Task: estimate the v2-sregTM result for the Rh2Pt (100) surface (space group I4/mmm, no. 139) (9.5-Å-thick slab) (remark: doubtful).
Answer: density of states within about 0.2 eV of the Fermi level 1.742 states/eV per atom

Q: What does PBEsol give for the MnFeB3 (001) surface (space group Cmcm, no. 63) (8.8-Å-thick slab)?
A: The density of states within about 0.2 eV of the Fermi level is 0.545 states/eV per atom, the spin polarisation near the Fermi level is -26.58 % and the largest spin moment on one atom is 2.271 μB.

Task: estimate the r2SCAN result for LaPd4Al2 (space group I4/mmm).
Answer: volume 17.3 Å³/atom

Task: estimate the r2SCAN result for nitrogen substituting for oxygen (4-fold site) in SrPuO4 (space group R-3m, no. 166) (1 in every 16 substituted) (remark: doubtful: the cells may be in different spin or electronic states, so their differences needn't come from the stated change).
Answer: density of states within about 0.4 eV of the Fermi level 0.170 states/eV per atom and largest spin moment on one atom 1.962 μB

Task: estimate the HSE06 result for a neutral vacancy on the hafnium sublattice (9-fold site) in Hf2TaMoSi2 (space group Pmn21, no. 31) (periodic cell with 24 atoms).
Answer: density of states within about 0.4 eV of the Fermi level 0.347 states/eV per atom

Q: What does r2SCAN give for V4W3 (space group I4/mmm, no. 139)?
A: The density of states within about 0.4 eV of the Fermi level is 1.021 states/eV per atom.

Task: estimate the HSE06+D3 result for a 2D slab of ordered W0.25Mo0.75SeTe (space group Cm, no. 8) (1 monolayer).
Answer: cleavage energy 0.37 J/m2

Q: What does r²SCAN+rVV10 give for the ordered CdS0.5Se0.5 (001) surface (space group Pmmn, no. 59) (7.8-Å-thick slab) (remark: doubtful: it includes the strain energy of another functional's geometry)?
A: The surface energy is 0.70 J/m2.

Task: estimate the MACE-MPA-0 (machine-learned potential) result for neutral antisite tin on the platinum sublattice in Hf6PtSn (space group Pm-3, no. 200) (32 atoms per supercell, pure elements as reference).
Answer: defect formation energy 0.95 eV

Task: estimate the HSE06+D3(BJ) result for a 2D slab of NbSn2S6 (space group P-31m, no. 162) (3 layers thick).
Answer: density of states within about 0.2 eV of the Fermi level 0.168 states/eV per atom

Task: estimate the r2SCAN result for the MnP-type tungsten phosphide (010) surface (space group Pnma, no. 62) (4.8-Å-thick slab).
Answer: surface energy 2.08 J/m2

Task: estimate the PBEsol result for a (110) film of NiFe (about 10 Å thick ({110} on the underlying cubic axes)).
Answer: net moment 1.67 μB/atom

Q: What does r²SCAN+D3(BJ) give for a 2D slab of ordered WSe0.5Te1.5 (space group Pm, no. 6) (2 layers thick)?
A: The mean distance to the nearest neighbour is 2.651 Å, the height between the outermost atoms is 11.02 Å and the mean spacing of the layers is 7.090 Å.

Task: estimate the HISS result for the (100) surface of Pt2ZnGa2 (space group P4/mbm) (13.9 Å film).
Answer: calculated band gap 0.00 eV

Q: What does r2SCAN give for scandium substituting for hafnium in HfSnO4 (space group I-4m2, no. 119) (1 in every 5 substituted)?
A: The lattice constant a is 3.974 Å, the lattice constant c is 10.54 Å, the mean distance from the doped site to its 6 nearest neighbours is 2.118 Å and the change in volume per atom is 0.288 %.

Task: estimate the r²SCAN+rVV10 result for bromine substituting for selenium (site 2 of 3) in ordered PtSe1.2Te0.8 (space group P-1, no. 2) (1 in every 12 substituted).
Answer: density of states within about 0.4 eV of the Fermi level 0.356 states/eV per atom

Task: estimate the PBEsol result for the SrAu5Ga (100) surface (space group I-4m2, no. 119) (3.6-Å-thick slab) (remark: doubtful).
Answer: density of states within about 0.2 eV of the Fermi level 0.353 states/eV per atom

Task: estimate the LDA result for a 2D slab of ordered Sn0.5Ge0.5SSe (space group Cm, no. 8) (2 layers thick) (remark: doubtful).
Answer: ionization energy 5.74 eV

Q: What does r2SCAN give for the Mg2CuInS4 (100) surface (space group I-42m, no. 121) (8.4-Å-thick slab)?
A: The electron affinity is 3.77 eV.

Q: What does PBEsol give for PbCo2F6 (space group P-31m, no. 162)?
A: The largest spin moment on one atom is 2.559 μB.

Q: What does PET-OMat-S (machine-learned potential) give for magnesium substituting for platinum in L12 Fe3Pt (space group Pm-3m, no. 221) (1 in every 8 substituted)?
A: The substitution energy is 1.23 eV.

Task: estimate the rVV10 result for gadolinium substituting for hafnium in 1T-hafnium ditelluride (1 in every 9 substituted).
Answer: substitution energy -0.97 eV

Q: What does PBEsol give for a thin (100)-oriented layer of ferric oxide (t ≈ 10 Å, outermost Fe atoms replaced with Co)?
A: The density of states within about 0.2 eV of the Fermi level is 0.837 states/eV per atom, the spin polarisation near the Fermi level is -90.59 % and the largest spin moment on one atom is 1.290 μB.

Q: What does r2SCAN give for the potassium nitrite (001) surface (space group P21/c, no. 14) (10.1-Å-thick slab)?
A: The surface energy is 0.14 J/m2.

Task: estimate the PBEsol result for the (110) surface of Sr5CaZn4 (space group P4/mmm) (5.4 Å film).
Answer: surface energy 0.53 J/m2

Q: What does r2SCAN give for Ti2PtGe2 (space group P4/mbm)?
A: The elastic constant C33 is 199.2 GPa, the elastic constant C44 is 93.86 GPa, the Poisson's ratio (Hill average) is 0.291, the longitudinal speed of sound in a polycrystal is 5.377 km/s, the transverse speed of sound in a polycrystal is 2.919 km/s and the elastic Debye temperature is 387.1 K.

Task: estimate the LDA result for a neutral H interstitial in antiperovskite Rb3AuO (space group Pm-3m) (40-atom cell, from the pure elements).
Answer: defect formation energy 0.40 eV

Task: estimate the r2SCAN result for HfCrFeAl (space group F-43m, no. 216).
Answer: lowest optical phonon at the zone centre (negative if imaginary) 216.7 cm⁻¹

Q: What does HSEsol give for ordered YSc0.5In0.5N2 (space group Pmm2, no. 25)?
A: The calculated band gap is 1.50 eV.

Q: What does r2SCAN give for chromium substituting for germanium in Ga2Ge2O7 (space group P21/c, no. 14) (1 in every 8 substituted)?
A: The net spin moment of the cell is 2 μB.

Task: estimate the PBEsol result for the laurionite-type SrHOI (010) surface (6.3-Å-thick slab).
Answer: surface energy 0.50 J/m2

Q: What does MACE-MPA-0 (machine-learned potential) give for the Mg4Rh2PtAu (10-10) surface (space group R-3m, no. 166) (6.4-Å-thick slab)?
A: The surface energy is 1.41 J/m2.